First-principles data

compound & case & theory & remark & ⁷¹Ga quadrupole coupling C_Q (eQV_zz/h) [MHz] & electric field gradient asymmetry parameter \\
\hline
a-InGaZnO₄ at a low density of 5.24 g/cm³ & Ga atom (bonded to 5 O; 3.62 Å from the defect) at an O vacancy holding one H (charge -1; as H on metal; the missing O was bonded to 1 Ga and 2 Zn; nearest metals Zn at 1.6 Å, Ga at 1.7 Å, Zn at 2.1 Å, Zn at 2.8 Å and Zn at 3.7 Å) & r2SCAN meta-GGA & such values missed their lab check; a learned potential made the glass; it may ionize in a larger cell; metals trap two of the electrons, and in HSE06 such forms are almost never as stable as charge +1 & -10.2 & 0.64 \\